Computed values

| crystal | case | theory | remark | ¹⁷O quadrupolar coupling constant C_Q [MHz] |
|---|---|---|---|---|
| amorphous InGaZnO₄ with a low mass density of 5.24 g cm⁻³ | O atom (bonded to 2 In and 2 Zn at 2.05 to 2.26 Å), defect-free, quenched sample 2 | HSE06 on r2SCAN geometries | such values missed their lab check; a learned potential made the glass | -3.75 |